{"compound": "freestanding (111)-oriented ZrO₂ thin film 6 cation layers thick, cut from the ferroelectric orthorhombic Pca2_1 phase", "system": "P along c, 1 × (+OH⁻ positive face, +H⁺ negative face), 1 Sr-for-Zr substitution and 1 V_O per 46 Å² surface cell, dopants in the first cation layer at the P-head face", "method": "PBEsol on r2SCAN+rVV10 geometries", "remark": "not checked against measurements; includes a lasting rearrangement of the host; sensitive to the arrangement of H", "ΔE_vac(doped) − ΔE_vac(undoped) with ΔE_vac taken as positive minus negative polar face [eV]": -0.83}
{"compound": "Zn on Si's site near the interface of amorphous SiO₂ on amorphous InGaZnO₄ (model 2)", "system": "5.7 Å into the amorphous SiO2 from interface 2, at a site bonded to 4 O, Fermi level at the VBM of amorphous InGaZnO4, against hcp Zn and Si", "method": "HISS", "remark": "one site in one model; a hybrid's energy for a metal is a doubtful reference; not checked against measurements", "defect formation energy in charge state -1 [eV]": 11.61, "defect formation energy in charge state -2 [eV]": 14.00}
{"compound": "monoclinic HfO2", "space_group": "P21/c", "system": "F on O's site next to In on Hf's site, on the O site with 3 Hf neighbours at a mean 2.08 Å, net spin 1 μB at charge -1 and 0 μB at charge -2", "method": "hybrid DFT (HSE06)", "remark": "one charge is never the lowest (negative U); it has rearranged away from the named sites; one vibration describes it poorly; from an extrapolated curve; such values missed their lab check", "Huang–Rhys factor S for relaxation in charge state -2 from the geometry of charge state -1": 62}
{"compound": "TaSi₂", "space_group": "P6₂22", "system": "Pd impurity, chemical potentials bounded by the elemental phases or spontaneous vacancy formation, competing compounds not considered", "method": "optB86b-vdW on r2SCAN geometries", "remark": "the same calculation in r2SCAN missed its lab check", "Ta-rich equilibrium activation enthalpy of diffusion via V_Si, with its most stable site as the zero of energy [eV]": 2.02, "Si-rich equilibrium activation enthalpy of diffusion via V_Si, with its most stable site as the zero of energy [eV]": 2.81}
{"compound": "zinc-blende ZnSe", "space_group": "F-43m", "system": "Ti on Zn's site, in its lowest form at each charge", "method": "hybrid DFT (HSE06)", "remark": "not checked against measurements", "(+/2+) CTL above the VBM [eV]": 0.32, "dε(+2/+1)/dP, referenced to the VBM [meV/GPa]": -32, "pressure derivative of the (+2/+1) level depth below the conduction-band minimum [meV/GPa]": 104}
{"compound": "In vacancy near the interface of pseudomorphic In₀.₅Ga₀.₅As on InP(001)", "system": "in In₀.₅Ga₀.₅As, 5.1 Å from interface 1, bonded to 4 As atoms", "method": "TASK", "remark": "one site in one model; shallow levels aren't counted; the defect moves or rebonds away from this site", "stable defect charge at EF − EV = 0, with EV that of In₀.₅Ga₀.₅As [e]": 1, "lowest-energy charge state with the Fermi level at the In₀.₅Ga₀.₅As CBM [e]": -3}
{"compound": "SiO2 on the polar faces of GaN", "system": "N atom (bonded to 1 Si at 1.70 Å and 3 Ga at 2.03 to 2.08 Å; bonded to the added Si; 1.3 Å into the GaN from the interface at the Ga face (0001) of GaN) at a Ga dangling bond (backed by three N) with Si in place of the Ga (charge +2; 1.3 Å into the GaN from the interface at the Ga face (0001) of GaN) in a stack", "method": "PBEsol ΔSCF on HSE06 geometries", "remark": "atoms' shifts narrowly missed their lab check; one small model of the interface", "ΔBE (N 1s, same atom, with defect minus without) [eV]": 1.67, "N 1s chemical shift due to initial-state effects, relative to the same atom in the defect-free system [eV]": 1.62, "ΔEB^final(N 1s), screening term only, vs. the same atom without the defect [eV]": 0.05}
{"compound": "gaseous BBr2", "system": "name: boron dibromide", "method": "binary-encounter-Bethe (BEB) theory on G0W0 levels//ωB97X-D3(BJ)", "remark": "not checked against measurements", "electron-impact ionization rate constant (Maxwellian EEDF, Te = 2 eV) [m³/s]": 3.6e-16, "electron-impact ionization rate constant (Maxwellian EEDF, Te = 3 eV) [m³/s]": 2.8e-15, "electron-impact ionization rate constant (Maxwellian EEDF, Te = 5 eV) [m³/s]": 1.7e-14, "electron-impact ionization rate constant (Maxwellian EEDF, Te = 10 eV) [m³/s]": 8.2e-14}